ordered Ta0.5Nb0.5MoSe4 in Cm, monoclinic; LDA (remark: doubtful: it includes the strain energy of another functional's geometry); mixing enthalpy with respect to C2/m TaMoSe4 and C2/m NbMoSe4 0.081 meV atom⁻¹